{"compound": "the gas-phase reaction PBr3 + NH3 → PBr2(NH2) + HBr", "method": "PBE0-D3(BJ)", "remark": "not checked against measurements; the barrier from the reactants' complex may be much higher", "activation enthalpy at 298 K (one step, from separated reactants) [kJ/mol]": 18.1, "activation entropy at 298 K and 1 bar (one step, from separated reactants) [J/(mol K)]": -144}
{"compound": "the gas-phase reaction CoCp(cod) + NH3 → Co(NH2)(cod) + CpH", "system": "cod: 1,5-cyclooctadiene", "method": "PBE0-D3(BJ)", "remark": "not checked against measurements; the products need a change of spin; the barrier from the reactants' complex may be much higher", "activation enthalpy at 298 K (one step, from separated reactants) [kJ/mol]": 195.9, "activation entropy at 298 K and 1 bar (one step, from separated reactants) [J/(mol K)]": -144}
{"compound": "gas-phase reaction SiCl3(CH2CH2CH3) + SiF(OH)(OSiH3)2 → SiCl2(CH2CH2CH3)(OSiF(OSiH3)2) + HCl", "system": "second reactant: a molecular model of a silanol beside a fluoride; surface modeled: silica", "method": "r²SCAN-D4//ωB97X-D3(BJ)", "remark": "not checked against measurements; part of the path wasn't followed, so the barrier may be higher", "activation enthalpy at 298 K (from separated reactants, singlet path) [kJ/mol]": 53.2}
{"compound": "gas-phase abstraction Ni(acac)2 + CH3 → Ni(CH3C(O)CHC(CH2)O)(acac) + CH4", "system": "acac: acetylacetonate", "method": "PW6B95-D3(BJ)//ωB97X-D3(BJ)", "remark": "the same calculation in ωB97M-V missed its lab check on activation energies; a ground state's spin is unsure", "activation enthalpy at 298 K (from separated reactants, quartet path) [kJ/mol]": 28.2}
{"compound": "gas-phase reaction HfCl3(NEtMe) → HfCl3(NHMe) + C2H4", "method": "CCSD(T)//PBE0-D3(BJ)", "remark": "not checked against measurements", "activation enthalpy at 298 K (one step) [kJ/mol]": 327.8}
{"compound": "gas-phase reaction Si(OEt)4 + H2O → Si(OH)(OEt)3 + EtOH", "method": "ωB97M-V//PBE0-D3(BJ)", "remark": "not checked against measurements; the barrier from the reactants' complex may be much higher", "activation enthalpy at 298 K (one step, from separated reactants) [kJ/mol]": 83.7, "Gibbs energy of activation at 298 K and 1 bar (one step, from separated reactants) [kJ/mol]": 134, "Gibbs energy of activation at 500 K and 1 bar (one step, from separated reactants) [kJ/mol]": 167, "Gibbs energy of activation at 700 K and 1 bar (one step, from separated reactants) [kJ/mol]": 200}
{"compound": "gas-phase reaction PH2(OiPr) → PH + iPrOH", "method": "PBE0-D3(BJ)", "remark": "not checked against measurements; the products need a change of spin", "activation enthalpy at 298 K (one step) [kJ/mol]": 254.7, "activation entropy at 298 K and 1 bar (one step) [J/(mol K)]": 1}
{"compound": "gas-phase reaction Hf(CH3O)(MeCp)2(CH3) + Si(NH2)4 → Hf(NHSi(NH2)3)(CH3O)(MeCp)(CH3) + MeCpH", "system": "second reactant: a molecular model of an amino group; surface modeled: silicon nitride; MeCpH: 1-methylcyclopentadiene", "method": "PBE0-D3(BJ)//ωB97X-D3(BJ)", "remark": "not checked against measurements; another of the model's groups binds in the highest saddle, which may lie too low", "activation enthalpy at 298 K (from separated reactants, singlet path) [kJ/mol]": 70.6}
{"compound": "gas-phase reaction MoOCl4 + Si(OH)(CH3)(OSiH3)2 → Mo(OSi(CH3)(OSiH3)2)(OH)Cl4", "system": "second reactant: a molecular model of a silanol beside a methyl; surface modeled: a low-k organosilicate", "method": "PBE0-D3(BJ)//ωB97X-D3(BJ) (ωB97X-V for some structures)", "remark": "not checked against measurements", "activation enthalpy at 298 K (from separated reactants, singlet path) [kJ/mol]": 77.6}
{"compound": "homogeneous gas-phase protolytic reaction between TaBr5 and HCl producing TaBr4Cl and HBr", "method": "PBE0-D3(BJ)//ωB97X-D3(BJ)", "remark": "the same calculation in ωB97M-V missed its lab check on activation energies", "activation enthalpy at 298 K (from separated reactants, singlet path) [kJ/mol]": 5.2}
{"compound": "the gas-phase addition WOF4 + SiH4 → W(SiH3)(OH)F4", "method": "CCSD(T)//ωB97X-D3(BJ)", "remark": "not checked against measurements; its basis overbinds saddles with such heavy atoms, so the barrier is probably too low", "activation enthalpy at 298 K (from separated reactants, singlet path) [kJ/mol]": 215.8}
{"compound": "gas-phase reaction WF6 + cyclo[CH2SiH2CH2SiH2] → W(CH2SiH2CH2SiH2F)F5", "system": "second reactant: a molecular model of a carbosilane ring of two Si; surface modeled: a low-k organosilicate", "method": "PW6B95-D3(BJ)//ωB97X-D3(BJ)", "remark": "not checked against measurements", "activation enthalpy at 298 K (from separated reactants, singlet path) [kJ/mol]": 133.9}
{"compound": "gas-phase reaction Al(CH3CH(CH3)O)(CH3)2 + SiH(OSiH3)3 → AlH(CH3CH(CH3)O)(CH3) + Si(CH3)(OSiH3)3", "system": "second reactant: a molecular model of a hydride; surface modeled: silica", "method": "ωB97M-V//ωB97X-D3(BJ)", "remark": "not checked against measurements", "activation enthalpy at 298 K (from separated reactants, singlet path) [kJ/mol]": 83.7}
{"compound": "the gas-phase reaction MoOCl4 + SiH3OH → MoO(OSiH3)Cl3 + HCl", "system": "second reactant: a molecular model of a lone silanol, in its smallest model; surface modeled: silica", "method": "PW6B95-D3(BJ)//ωB97X-D3(BJ)", "remark": "not checked against measurements", "activation enthalpy at 298 K (from separated reactants, singlet path) [kJ/mol]": 14.9}
{"compound": "the gas-phase protolysis SiHCl3 + HN(CH3)2 → SiHCl2N(CH3)2 + HCl", "method": "CCSD(T)//ωB97X-D3(BJ)", "remark": "the same calculation in ωB97M-V missed its lab check on activation energies", "activation enthalpy at 298 K (from separated reactants, singlet path) [kJ/mol]": 14.6}
{"compound": "gas-phase reaction SbH2(OEt) → SbH3 + MeCHO", "method": "PBE0-D3(BJ)", "remark": "not checked against measurements", "activation enthalpy at 298 K (one step) [kJ/mol]": 212.8, "activation entropy at 298 K and 1 bar (one step) [J/(mol K)]": -1}
{"compound": "gas-phase reaction Si(iBu)F3 → SiHF3 + Me2C=CH2", "method": "ωB97M(2)//PBE0-D3(BJ)", "remark": "not checked against measurements", "activation enthalpy at 298 K (one step) [kJ/mol]": 306.8}
{"compound": "gas-phase reaction Al(iPr-amd)Cl2 → AlHCl2 + CH3CH(CH3)NC(CH3)NC(CH3)CH3", "system": "iPr-amd: N,N'-diisopropylacetamidinate", "method": "r²SCAN-D4//PBE0-D3(BJ)", "remark": "the same calculation in ωB97M-V missed its lab check on main-group barriers; the saddle lies below the separated products; a bond opens before this saddle, over an unknown barrier", "activation enthalpy at 298 K (one step) [kJ/mol]": 169.9}
{"compound": "gas-phase reaction Al(tBu)3 + H2O → Al(tBu)2(OH) + isobutane", "method": "r²SCAN-D4//PBE0-D3(BJ)", "remark": "not checked against measurements; the reactants first form a complex; the barrier from the reactants' complex may be much higher", "activation enthalpy at 298 K (one step, from separated reactants) [kJ/mol]": -38.1}
{"compound": "gas-phase reaction Hf(nPr)Cl3 → HfHCl3 + propene", "method": "ωB97M-V//PBE0-D3(BJ)", "remark": "not checked against measurements; the saddle lies below the separated products", "activation enthalpy at 298 K (one step) [kJ/mol]": 113.2, "Gibbs energy of activation at 298 K and 1 bar (one step) [kJ/mol]": 117, "Gibbs energy of activation at 500 K and 1 bar (one step) [kJ/mol]": 118, "Gibbs energy of activation at 700 K and 1 bar (one step) [kJ/mol]": 119}
{"compound": "gas-phase reaction Si(CH3)3(N(CH3)2) + cyclo[OSiH2OSiH2OSiH2] → Si(CH3)3(OSiH2OSiH2OSiH2N(CH3)2)", "system": "second reactant: a molecular model of a siloxane ring of three Si; surface modeled: silica", "method": "ωB97M-V//ωB97X-D3(BJ)", "remark": "not checked against measurements", "activation enthalpy at 298 K (from separated reactants, singlet path) [kJ/mol]": 89.3}
{"compound": "gas-phase reaction GaH2(iPr) → GaH + C3H8", "method": "r²SCAN-D4//PBE0-D3(BJ)", "remark": "not checked against measurements", "activation enthalpy at 298 K (one step) [kJ/mol]": 190.1}
{"compound": "gas-phase reaction SiMeCl3 + NH3 → SiMeCl2(NH2) + HCl", "method": "CCSD(T)//PBE0-D3(BJ)", "remark": "not checked against measurements; the barrier from the reactants' complex may be much higher", "activation enthalpy at 298 K (one step, from separated reactants) [kJ/mol]": 62.2}
{"compound": "gas-phase reaction SbH2(NEtMe) → SbH3 + MeN=CHMe", "method": "PBE0-D3(BJ)", "remark": "not checked against measurements", "activation enthalpy at 298 K (one step) [kJ/mol]": 250.3, "activation entropy at 298 K and 1 bar (one step) [J/(mol K)]": 0}
{"compound": "gas-phase reaction Co(iPr-amd)2 + HF → CoF(iPr-amd) + HiPr-amd", "system": "iPr-amd: N,N'-diisopropylacetamidinato", "method": "ωB97M-V//PBE0-D3(BJ)", "remark": "not checked against measurements; the saddle lies below the separated products; the reactants first form a complex; the barrier from the reactants' complex may be much higher", "activation enthalpy at 298 K (one step, from separated reactants) [kJ/mol]": -43.3, "Gibbs energy of activation at 298 K and 1 bar (one step, from separated reactants) [kJ/mol]": 5, "Gibbs energy of activation at 500 K and 1 bar (one step, from separated reactants) [kJ/mol]": 38, "Gibbs energy of activation at 700 K and 1 bar (one step, from separated reactants) [kJ/mol]": 71}
{"compound": "gas-phase reaction Zr(OMe)3(OtBu) → Zr(OH)(OMe)3 + Me2C=CH2", "method": "CCSD(T)//PBE0-D3(BJ)", "remark": "not checked against measurements", "activation enthalpy at 298 K (one step) [kJ/mol]": 261.9}
{"compound": "gas-phase protolysis Ir(acac)(cod) + N2H4 → Ir(NH2NH)(cod) + Hacac", "system": "Hacac: acetylacetone (enol), acac: acetylacetonate, cod: 1,5-cyclooctadiene", "method": "r²SCAN-D4//ωB97X-D3(BJ)", "remark": "the same calculation in ωB97M-V missed its lab check on activation energies; the saddle lies below the separated products", "activation enthalpy at 298 K (from separated reactants, singlet path) [kJ/mol]": 58.6}
{"compound": "gas-phase abstraction SiH(N(CH3)2)3 + OH → Si(N(CH3)2)3 + H2O", "method": "PBE0-D3(BJ)//ωB97X-D3(BJ)", "remark": "the same calculation in ωB97M-V missed its lab check on activation energies", "activation enthalpy at 298 K (from separated reactants, doublet path) [kJ/mol]": -24.9}
{"compound": "homogeneous gas-phase protolytic reaction between WO2Cl2 and HCOOH producing WO2(HCOO)Cl and HCl", "method": "r²SCAN-D4//ωB97X-D3(BJ)", "remark": "the same calculation in ωB97M-V missed its lab check on activation energies; a lower saddle may exist", "activation enthalpy at 298 K (from separated reactants, singlet path) [kJ/mol]": 25.7}
{"compound": "gas-phase reaction P(NEt2)3 + H2O → P(NEt2)2(OH) + HNEt2", "method": "PBE0-D3(BJ)", "remark": "not checked against measurements; the barrier from the reactants' complex may be much higher", "activation enthalpy at 298 K (one step, from separated reactants) [kJ/mol]": 126.1, "activation entropy at 298 K and 1 bar (one step, from separated reactants) [J/(mol K)]": -174}
{"compound": "gas-phase reaction cyclo[CHCHCHCHCHCHCHCH] → cyclo[CCHCHCCHCHCHCH] + H2", "method": "ωB97M(2)//PBE0-D3(BJ)", "remark": "the same calculation in ωB97M-V missed its lab check on main-group barriers", "activation enthalpy at 298 K (one step) [kJ/mol]": 472.2}
{"compound": "gas-phase reaction GeMe3(NHMe) → GeHMe3 + HN=CH2", "method": "CCSD(T)//PBE0-D3(BJ)", "remark": "not checked against measurements", "activation enthalpy at 298 K (one step) [kJ/mol]": 321.5}